fluorinated m-HfO₂(-111) slab with 18.3 F atoms per nm² of surface, surface F atom (bonded to Hf, and to Al of the adsorbate; 0.1 Å above the adsorbate-free surface's top heavy atom) beside intact adsorbed AlMe3, adsorbed at a surface density of 0.76 × 10¹⁴ per cm² | r2SCAN+rVV10 (remark: the surface is metastable, as it has a lower form; partly dissociated, with a bond stretched by over 18%; at best metastable, as a reacted form is lower; a bond of the surface opens) | d(F–Hf): 2.08 Å | F–Al bond length to the adsorbate: 1.82 Å